We ran transition-state theory on rev-vdW-DF2//r2SCAN+rVV10 (no better than guessing on published processes) on the initial uptake of MoCl5 after the inhibitor bis(dimethylamino)dimethylsilane (100 Pa; a layer with a one-molecule gap in each cell wherever it stays) on amorphous Si3N4 with 4.3 NH2 and 4.3 NH per 100 Å² versus amorphous SiO2 with 4.1 OH per 100 Å² (gas-phase precursor at a pressure of 10 Pa) (remark: this method missed its lab check on sticking probabilities; first steps on ideal surfaces, not a film's selectivity; one patch of a glass that a learned potential made; the slab has a lower form; this approach missed its lab check on selectivity) and found that its log10 of the uptake rate on Si3N4 over that on SiO2 (250 °C) is 6.9.